Calculated properties

ordered Cd0.25Zn0.75Te (space group P-4m2); MACE-MPA-0 (machine-learned potential); C44: 24.22 GPa; Poisson's ratio ν_H in the Hill approximation: 0.320; polycrystalline P-wave velocity: 3.499 km s⁻¹; transverse elastic wave velocity in the polycrystal: 1.802 km s⁻¹; Debye characteristic temperature from elastic data: 190.2 K
Ga2 Lu1 O6 Sc1 (space group P-3); DFT (r2SCAN); direction-averaged hole mass m_h (harmonic mean): 1.580 m₀
Al3 Ga1 P2 Sb2 (space group Amm2), ε = -3% along [001], all other strain components zero; DFT-PBEsol; direction-averaged hole mass m_h (harmonic mean): 0.224 m₀; ΔE vs. the undeformed cell: 6.996 meV per atom; uniaxial tensile stress (negative in compression): -3.085 GPa
Fe5 Pd1 (space group P-3m1); HISS; calculated E_gap: 0.00 eV
Mo1 O4 Zn1 (space group Cmcm); PET-OMat-S (machine-learned potential); lowest Γ-point phonon frequency excluding acoustic modes (imaginary reported as negative): 94.47 cm^-1
Cr1 O4 Zn2 (space group C2/c), lattice parameters set to Zn2WO4 values; PBEsol+DMFT; maximum dynamically screened moment of a d shell in the paramagnetic state: 1.844 Bohr magnetons; max. d-shell μ_inst: 2.208 Bohr magnetons
Ir1 Si1 Zr1 (space group Pnma); DFT (r2SCAN); volume per atom: 16.0 Å^3/atom
Al4 Fe5 Sn1 (space group P4/mmm); SevenNet-l3i5 (machine-learned potential); volume per atom: 12.7 Å^3/atom
As1 Ni3 Sr4 (space group Pmm2), lattice parameters set to Sr4Ni3P values; HISS+SOC; DOS within ~0.2 eV of E_F: 0.374 states/eV per atom
Ca5Pb4Al (space group P4/mmm); hybrid DFT (HSE06); calculated E_gap: 0.00 eV
C6H16ClN (space group P31c), at 1.5 GPa; HSE06+BSE; ground-state direct-exciton binding energy: 1.472 eV; lowest optically allowed excitonic transition energy: 6.331 eV; refractive index at λ = 589 nm from the Bethe–Salpeter equation: 1.723
Na1 Nb1 O3 (space group P4mm); DFT-PBEsol; formation energy: -2.59 eV per atom; vs measured: Na1 Nb1 O3 (rhombic, Pbcm): formation enthalpy -1325 kJ/mol (298 K)